| Compound | Symmetry | System | Method | Result |
|---|---|---|---|---|
| PdPtTe₂ | P6̄m2, hexagonal | 2/2 superlattice | DFT-r2SCAN | theoretical density 10.59 g/cm3; mean NN distance 2.801 angstrom; lattice parameter a 4.199 angstrom; c-axis lattice parameter 11.44 angstrom; average nearest-neighbor distance around Pt (CN = 8) 2.820 angstrom; average nearest-neighbor distance around Pd (CN = 8) 2.831 angstrom |
| HfVFeNi | P4mm | - | DFT-r2SCAN | V/N 14 Å^3/atom |
| AlRe₄W | F4̄3m, cubic | - | HISS+SOC | calculated energy band gap 0.0 eV |
| CoNi₃Se₄ | P4̄3m, cubic | - | PET-OMat-S (machine-learned potential) | heat of formation -0.2 eV atom⁻¹ |